DFT results

- Ra2Sn (Fm-3m): PBEsol DOS within ~0.2 eV of E_F 0.399 states/eV per atom, mean Fermi velocity ⟨v_F⟩ 1.941 10⁵ m/s
- magnesium sesquicarbide (C2/m), Sb(Mg) center, 1/24 substitution: PBEsol substitution energy 4.13 eV
- ScTi2Ga4 (I4/mmm), (101) surface, 16.6 Å film: PET-OMat-S (machine-learned potential) γ_surf 1.29 J/m^2
- PdNi2Zn3 (P4/mmm), (110) facet, 7.8 Å thick: WC (remark: doubtful: it includes the strain energy of another functional's geometry) γ_surf 1.77 J/m^2
- TiVO4 (C2/m): r2SCAN calculated energy band gap 0.70 eV
- wolframite-type NiMoO4 (P2/c), Be substituting for Ni, 1 in 4: r²SCAN+rVV10 (remark: not the ground state) net spin magnetic moment per cell 6 μB, highest spin magnetic moment among all atomic sites 1.652 μB
- Y-124 (Y-124), Co(Cu) center (site 1 of 2), Co doping level: 12.5%: HSE06 (remark: doubtful: the cell isn't fully relaxed) DOS within ~0.4 eV of E_F 0.002 states/eV per atom, net spin magnetic moment per cell 4 μB, highest spin magnetic moment among all atomic sites 1.805 μB
- LaY5Bi6 (C2/m), (010) facet, 6.7 Å thick: r2SCAN γ_surf 1.11 J/m^2